First-principles data

In8Se, (100) film, about 11 Å thick, with Ga for the outermost In
functional: r²SCAN
calculated electronic band gap: 0.00 eV

copper molybdate (Cmcm)
functional: HSE03
calculated electronic band gap: 3.10 eV

Hf$_{2}$TiIrO$_{8}$ (010) (Cmm2), thickness t = 10.1 Å
functional: PBEsol
calculated electronic band gap: 0.00 eV

Mg6Pt5Ag, (001) film, about 14 Å thick ({101} on the underlying tetragonal axes)
functional: HSE06
calculated electronic band gap: 0.00 eV

BaIrRhSi$_{2}$ (100) (I-4m2), thickness t = 8.2 Å
functional: BEEF-vdW
calculated electronic band gap: 0.00 eV

Y$_{2}$SnTe$_{4}$ (001) (C2/m), thickness t = 13.5 Å
functional: HSE12s+SOC
calculated electronic band gap: 0.97 eV

LuPb2 (I4/mmm), (100) surface, 11.5 Å film
functional: HISS
calculated electronic band gap: 0.00 eV

SrCa$_{5}$S$_{6}$ (010) (C2/m), thickness t = 18.1 Å
functional: HSE06
calculated electronic band gap: 2.95 eV

In$_{4}$BiSb$_{3}$O$_{8}$ (R-3m)
functional: TM
calculated electronic band gap: 0.00 eV

RhNi4 (I4/m), (110) surface, 4.0 Å film
functional: HSE06
calculated electronic band gap: 0.00 eV

Fr$_{2}$ScAgCl$_{6}$ (110) (Fm-3m), thickness t = 11.0 Å
functional: HSE06
calculated electronic band gap: 4.56 eV

OsGe (P2$_{1}$3)
functional: HSEsol
calculated electronic band gap: 0.94 eV

ZrTe3 (P21/m), sheet, 2 layers
functional: r²SCAN+D3(BJ)
calculated electronic band gap: 0.00 eV
measured: bulk ZrTe3 (monoclinic, P21/m): band gap = 0 eV (a metal, no gap)

B4Si4Ge4AsP3 (P-4)
functional: r²SCAN
calculated electronic band gap: 0.33 eV

ordered Al$_{0.75}$Ga$_{0.25}$SF (P3m1)
functional: HSE06+D3
calculated electronic band gap: 4.98 eV

PbAl$_{2}$ZrO$_{6}$ (11-20) (P-3m1), thickness t = 3.4 Å
functional: r²SCAN
calculated electronic band gap: 2.90 eV